First-principles data

| formula | space group | system | method | remark | result |
|---|---|---|---|---|---|
| 3C-SiC | F-43m | Ru on C's site, neutral, 1e20 defects/cm³ | HSE06 (partly with r2SCAN force constants) + T-matrix and Boltzmann transport | the same calculation in r2SCAN missed its lab check; may not be converged in the phonon mesh; from a small supercell, whose images affect the defect strongly | lattice thermal conductivity κ_L at 300 K in the mass-only approximation for defect scattering 212 W/mK; lattice thermal conductivity κ_L at 300 K including only the force-constant perturbation of the defect 278 W/mK |
| alpha-Al2O3 | - | Sc on the Al site (ScAl), neutral point defects, number density 1·10²⁰ cm⁻³ | PBEsol (partly with r2SCAN force constants) + T-matrix and Boltzmann transport | the same calculation in r2SCAN missed its lab check | κ_lat perpendicular to c at 300 K 32.2 W/mK; κ_L ∥ c at 300 K 31.9 W/mK |